Simulation summary

optB88-vdW//rev-vdW-DF2 run on MoOF4(ads) on CH3-precovered Mo(110) with a CH3 areal density of 7.1 × 10^14 cm⁻², in-plane cell area 1.12 nm² (remark: the same calculation in rev-vdW-DF2 missed its lab check on clean surfaces; the layer rearranges into a higher form than its reference, and a lower one may exist) finished: adsorption energy (negative if bound) = -1.89 eV
r2SCAN+rVV10 run on dicobalt hexacarbonyl tert-butylacetylene adsorbed on hydroxylated β-Ga2O3(010), with 5.8 terminal OH and 5.8 bridging OH per nm², coverage 0.73 per nm², intact (remark: not checked against measurements) finished: adsorption energy (negative if bound) = -1.02 eV
rev-vdW-DF2 run on Ru(C6H6)(chd) adsorbed on Ru(10-15) precovered with 5.9 O per nm², 1.69 nm² cell, chd: 1,3-cyclohexadiene (remark: this method missed its lab check on clean surfaces; the layer rearranges into a higher form than its reference, and a lower one may exist; an adsorbate's ring lies on the surface, and has nearly left its metal; the search may have missed a lower arrangement of the layer) finished: adsorption energy (negative if bound) = -3.24 eV
HSE06-D3//r2SCAN+rVV10 run on MeOH adsorbed on amorphous Ta2O5 with 4.7 OH per nm², coverage 0.79 per nm², intact (remark: not checked against measurements; one small patch, and a learned potential made the glass; the surface is metastable, as it has a lower form) finished: adsorption energy (negative if bound) = -0.99 eV
ωB97M-V//r2SCAN+rVV10 run on SiH2Cl2 adsorbed on Ge(111), with one Cl on each top Ge atom, coverage 0.80 per nm², intact (remark: not checked against measurements) finished: adsorption energy (negative if bound) = -0.27 eV
optB88-vdW//rev-vdW-DF2 run on SiF2/Pt(111) adsorption system (remark: the same calculation in rev-vdW-DF2 missed its lab check) finished: adsorption energy (negative if bound) = -3.28 eV, formation energy (against HF(g), SiH4(g) and H2(g)) = -4.47 eV
rev-vdW-DF2 run on NO on acac-precovered Rh(111) (1.9 acac/nm²), 1.57 nm² cell, acac: acetylacetonate (remark: this method missed its lab check on clean surfaces) finished: adsorption energy (negative if bound) = -2.75 eV
optB88-vdW//rev-vdW-DF2 run on (CH3)2NNH2 adsorbed on the Ir(111) surface with 1.9 preadsorbed EtCp ligands per nm², in-plane cell area 1.61 nm² (remark: the same calculation in rev-vdW-DF2 missed its lab check on clean surfaces) finished: adsorption energy (negative if bound) = -1.32 eV
rev-vdW-DF2 run on SiH4 adsorbed on CsCl-type RuSi(110), Ru/Si termination, F precoverage 12.3 nm⁻², in-plane cell area 0.97 nm² (remark: this method missed its lab check on clean surfaces; the surface itself rearranges; the layer rearranges into a lower form than its reference; an adsorbed state may be short-lived; only a state on top of the layer, and a chemisorbed one may have been missed; it may split as it lands; the layer has a lower arrangement that the search missed; may include a further rebuilding of the surface) finished: adsorption energy (negative if bound) = -0.29 eV
rev-vdW-DF2 run on TiCl3 on the mixed silicon/titanium-terminated Ti5Si3 (0001) surface (remark: this method missed its lab check; the program warned about an electronic state) finished: adsorption energy (negative if bound) = -4.34 eV, formation energy (against Ti(s), HCl(g) and H2(g)) = -7.01 eV
RPBE//rev-vdW-DF2 run on CoCp(CO)2 adsorbed on Si-terminated CoSi2(111) precovered with 6.1 Co per nm², in-plane cell area 1.49 nm² (remark: the same calculation in rev-vdW-DF2 missed its lab check on clean surfaces; an adsorbed state may be short-lived; it may split as it lands) finished: adsorption energy (negative if bound) = -1.33 eV, change in adsorption energy from the clean surface (positive if weaker) = -1.38 eV
r2SCAN+rVV10//rev-vdW-DF2 run on SiH3CH3 adsorbed on Si-terminated Mo3Si(110) precovered with 3.7 PF3 per nm², 1.35 nm² cell (remark: the same calculation in rev-vdW-DF2 missed its lab check on clean surfaces; the layer rearranges into a higher form than its reference, and a lower one may exist) finished: adsorption energy (negative if bound) = -1.11 eV, change in adsorption energy from the clean surface (positive if weaker) = 0.43 eV
ωB97M-V//r2SCAN+rVV10 run on PH3 adsorbed on chlorinated α-Al2O3(0001), with 5.1 terminal Cl and 5.1 bridging OH per nm², coverage 0.73 per nm², intact (remark: not checked against measurements) finished: adsorption energy (negative if bound) = -0.42 eV
optB88-vdW//rev-vdW-DF2 run on SiH3CH3 at Ni-terminated Ni2Si(100) (δ phase, b < a < c axis convention) precovered by 2.9 CH2CHCH2 per nm², in-plane cell area 1.05 nm² (remark: the same calculation in rev-vdW-DF2 missed its lab check on clean surfaces; the layer rearranges into a higher form than its reference, and a lower one may exist) finished: adsorption energy (negative if bound) = -1.22 eV
ωB97M-V//r2SCAN+rVV10 run on hexafluoroacetylacetone (enol) adsorbed on bare monoclinic HfO2(001), intact molecule, surface coverage 0.95 nm^-2 (remark: not checked against measurements; the surface is metastable, as it has a lower form; at best metastable, as a reacted form is lower in r2SCAN+rVV10; a bond of the surface opens) finished: adsorption energy (negative if bound) = -3.69 eV
RPBE//rev-vdW-DF2 run on SiCl4 adsorbed on Si-terminated tetragonal WSi2(112) precovered with 8.0 Cl per nm², 1.24 nm² cell (remark: the same calculation in rev-vdW-DF2 missed its lab check on clean surfaces; the surface itself rearranges; the layer has a lower arrangement that the search missed; may include a further rebuilding of the surface) finished: adsorption energy (negative if bound) = 0.20 eV, change in adsorption energy from the clean surface (positive if weaker) = -0.03 eV
r2SCAN+rVV10//rev-vdW-DF2 run on HI adsorbed on Si-terminated MnP-type RhSi(011) (axes b < a < c) precovered with 8.8 I per nm², 1.58 nm² cell (remark: the same calculation in rev-vdW-DF2 missed its lab check on clean surfaces) finished: adsorption energy (negative if bound) = -0.34 eV
ωB97M-V//r2SCAN+rVV10 run on SiH2I2 adsorbed on GaN(0001), with OH on three in four of the top Ga atoms and H2O on the rest, coverage 0.95 per nm², intact (remark: not checked against measurements; the slab has an unscreened polarization field; the surface is metastable, as it has a lower form; at best metastable, as a reacted form is lower in r2SCAN+rVV10; a bond of the surface opens) finished: adsorption energy (negative if bound) = -0.82 eV
RPBE-D3//r2SCAN+rVV10 run on trisilylamine adsorbed on bare bixbyite Y2O3(111), intact molecule, surface coverage 0.52 nm^-2 (remark: not checked against measurements; at best metastable, as a reacted form is lower in r2SCAN+rVV10) finished: adsorption energy (negative if bound) = -1.51 eV
RPBE//rev-vdW-DF2 run on CH3 on Al/Rh-terminated RhAl(110) with 8.9 preadsorbed C atoms/nm², in-plane cell area 1.01 nm² (remark: the same calculation in rev-vdW-DF2 missed its lab check on clean surfaces; the surface itself rearranges; the layer rearranges into a lower form than its reference; the layer has a lower arrangement that the search missed; may include a further rebuilding of the surface; the layer is metastable) finished: adsorption energy (negative if bound) = -2.54 eV
rev-vdW-DF2 run on MoOBr–MoSi2(110) adsorption system (tetragonal substrate, molybdenum/silicon surface termination) (remark: this method missed its lab check) finished: adsorption energy (negative if bound) = -5.53 eV, formation energy (against Mo(s), HBr(g), H2O(g) and H2(g)) = -2.14 eV
rev-vdW-DF2 run on Al(CH3)3 on Al/Ir-terminated IrAl(110) with 7.8 preadsorbed Cl atoms/nm², in-plane cell area 1.02 nm² (remark: this method missed its lab check on clean surfaces; the layer rearranges into a higher form than its reference, and a lower one may exist; it may split as it lands) finished: adsorption energy (negative if bound) = -0.87 eV
rev-vdW-DF2 run on AlH3(N(CH3)3) adsorbed on Al-terminated RuAl(100) precovered with 3.1 (Cp) per nm², 1.61 nm² cell (remark: this method missed its lab check on clean surfaces) finished: adsorption energy (negative if bound) = -1.20 eV
r2SCAN+rVV10 run on HBr on a GaAs(100)-(2×2) surface terminated by As-S heterodimers, intact molecule, surface coverage 0.78 nm^-2 (remark: not checked against measurements) finished: adsorption energy (negative if bound) = -0.41 eV